DFT results

1. reaction Al(EtCp)(CH3)* → Al(CH3)* + (EtCp)* on NiAl(110): non-spin-polarized r2SCAN+rVV10//rev-vdW-DF2 in VASP (remark: the same calculation in rev-vdW-DF2 missed its lab check; these minima needn't be the lowest) E$_a$,fwd (from the adjacent pre-TS minimum) 0.274 eV, reverse reaction barrier, E$_b$,rev, from the minimum reached by downhill relaxation from the TS to the product side 0.344 eV